Q: What does r2SCAN with HSE06 band edges give for HfPt3 on GaAs(110) (remark: this method failed its lab check)?
A: The n-type Schottky barrier height is 0.52 eV and the p-type Schottky barrier height is 0.71 eV.

Q: What does r2SCAN with hybrid band edges give for an a-Ta₀.₈Mg₀.₂O₁.₃₄N₀.₅₇ gate dielectric on GaN (remark: a learned potential made the glass; this method failed a lab check: barrier for electrons)?
A: The conduction-band offset (Ta₀.₈Mg₀.₂O₁.₃₄N₀.₅₇ minus GaN) is 0.698 eV.